Computed values

DFT (PBE) run on Ga7InSb8 (space group Cm), near configuration finished: shortest distance between the two In atoms = 4.481 Å